First-principles data

crystal & functional & remark & a-axis phonon-limited resistivity at 373 K [μΩ·cm] & ρb(373 K), phonon-limited [μΩ·cm] & c-axis phonon-limited resistivity at 373 K [μΩ·cm] & orientationally averaged phonon-limited resistivity at 373 K [μΩ·cm] \\
\hline
β-MoB & r2SCAN+SOC + Boltzmann transport & the same calculation in r2SCAN missed its lab check & 21.9 & 16.9 & 14.2 & 17.1 \\